DFT results

r2SCAN+rVV10 gives Cr2RuS5 (C2/c) an atomic volume of 16.1 A^3/atom.